First-principles data

compound  symmetry  case  functional  calculated energy gap [eV]
Cd3Zn2S2Te3 (11-20) surface  R3m, no. 160  d_slab = 6.4 Å  HSE12s  2.5